DFT results

cubic In3 Li1 (Pm3̄m, No. 221) was studied in LDA, where its lowest optical phonon at the zone centre (negative if imaginary) equals 65.63 cm⁻¹.

Within PBE, rhombohedral Al1 O6 V3 (R3, No. 146) (uniaxially strained by +1.2% along [0001]) is found to have a calculated band gap of 0.00 eV.

Within PBE+D3(BJ), hexagonal Mo1 S8 W2 Zr1 (P6̄m2, No. 187) is found to have a density of 6.140 g/cm³, a mean distance to the nearest neighbour of 2.443 Å, a lattice constant a of 3.239 Å, a lattice constant c of 24.15 Å and a mean distance from the Zr site to its 6 nearest neighbours of 2.503 Å.

Within r2SCAN, fluorite-type lutetium dihydride (biaxially strained by +1% in the (111) plane, cell otherwise fixed) is found to have a density of states within about 0.2 eV of the Fermi level of 0.184 states/eV per atom, a mean Fermi velocity of 7.608 10⁵ m/s, an energy relative to the unstrained cell of 1.066 meV/atom and a mean in-plane stress, positive in tension of 2.445 GPa.

Within r2SCAN, triclinic F18 Ni7 Sr2 (P1̄, No. 2) is found to have a largest spin moment on one atom of 1.750 μB.

A 2D sheet of Bi1 Sb1 Se3 was studied in rev-vdW-DF2, where its ionization potential equals 5.80 eV.

Within PBE0@PBE, cubic potassium chlorostannate (uniaxially strained by +2% along [111]) is found to have a calculated band gap of 4.55 eV.

orthorhombic Au1 Pd1 Sn8 (C222, No. 21) (uniaxially strained by -1.6% along [010]) was studied in PBEsol, where its volume equals 24.0 Å³/atom.

monoclinic Al1 Br1 P1 Rb1 (Cc, No. 9) ((100) plane strained biaxially by +0.5%) was studied in HSE06, where its calculated band gap equals 2.89 eV.

hcp lanthanum metal (P6₃/mmc, No. 194) ((0001) plane strained biaxially by -1.6%) was studied in PET-OMat-S (machine-learned potential), where its energy relative to the unstrained cell equals 2.501 meV/atom and its mean in-plane stress, positive in tension equals -0.707 GPa.

Within PBEsol, tetragonal Co2 Rh1 Ta1 (P4/mmm, No. 123) is found to have a resistivity times mean free path, ρλ (mean over directions) of 9.622 10⁻¹⁶ Ω m², a resistivity times mean free path, ρλ (in the basal plane) of 9.841 10⁻¹⁶ Ω m², a resistivity times mean free path, ρλ (along c) of 9.213 10⁻¹⁶ Ω m², a Poisson's ratio (Hill average) of 0.268, a longitudinal speed of sound in a polycrystal of 6.015 km/s and a transverse speed of sound in a polycrystal of 3.386 km/s.

hexagonal zinc germanium dinitride (ZnGeN₂) (P6̄m2, No. 187) was studied in optB88-vdW, where its density of states within about 0.2 eV of the Fermi level equals 0.378 states/eV per atom and its mean Fermi velocity equals 3.393 10⁵ m/s.